Simulation summary

Crystal  Symmetry  Method  Result
Ba₂LaPt  P4/nmm  DFT (r2SCAN)  spin contribution to the total magnetic moment with SOC 0.09 μB per formula unit
LaNi4In  F-43m  DFT (r2SCAN)  density of states at the Fermi level 0.51 per eV per atom